triclinic Al7P4SbAs2 in No. 1 by HSE (remark: doubtful: it includes the strain energy of another functional's geometry) => alloy formation enthalpy from the R3 parent compounds Al7P4Sb3 and Al7P4As3 5.652 meV/atom